## tetragonal Nb₂MoCo in P4/mmm
hybrid DFT (HSE06) results
magnetization M: 0.35 μB per atom

## tetragonal Ti₃IrRh₂ in P4/mmm
DFT (PBEsol) results
stiffness matrix element C33: 321.6 GPa
stiffness matrix element C44: 59.45 GPa
ν_VRH: 0.362
polycrystalline longitudinal elastic wave velocity v_l: 5.500 km/s
transverse sound velocity v_t of the polycrystalline aggregate: 2.557 km/s
Debye temperature derived from elastic moduli: 351.8 K

## rock-salt ScN in Fm-3m
SOGGA results
density of states within about 0.2 eV of the Fermi energy: 0.035 states/eV per atom

## monoclinic ordered Mg₀.₇₅Cd₀.₂₅S₀.₇₅Se₀.₂₅ in Cm
DFT (r2SCAN) results
E_form: -1.41 eV atom⁻¹

## InGaAsP in P-4m2, +0.75% uniaxial strain along [001]
DFT (PBEsol) results
remark: without LO-TO splitting
ω_max(Γ): 340 1/cm

## Ca2ZnSnN in P4/mmm
AM05 results
remark: doubtful: it includes the strain energy of another functional's geometry
E_form: -0.54 eV atom⁻¹

## TlScTe2 in R3m
DFT (r2SCAN) results
average volume per atom: 32.1 Å³/atom

## double perovskite Sr2AlTaO6 in Fm-3m
DFT (PBEsol) results
remark: without LO-TO splitting
ω_max(Γ): 863 1/cm

## TaPd in P4/nmm, -1.6% uniaxial strain along [100]
DFT (PBEsol) results
average volume per atom: 16.1 Å³/atom

## monoclinic HfZr₅Al₃N₃ in Cm
r²SCAN+rVV10+SOC results
density of states within about 0.4 eV of the Fermi energy: 0.374 states/eV per atom

## trigonal Ba₃ZrAl₂O₉ in P3̄m1
DFT (r2SCAN) results
ρ_calc: 6.017 g/cm³
mean nearest-neighbour distance: 2.125 Å
a-axis lattice constant: 5.666 Å
c: 6.960 Å
average bond length from Ba to its 12 closest atoms: 2.837 Å

## tetragonal TiZrBi in I4/mmm
DFT (PBEsol) results
density of states within about 0.2 eV of the Fermi energy: 1.107 states/eV per atom
modulus of rigidity (Hill average): 18.31 GPa
Hill-averaged Young's modulus: 51.63 GPa
stiffness matrix element C11: 109.1 GPa
stiffness matrix element C12: 90.54 GPa
stiffness matrix element C13: 68.47 GPa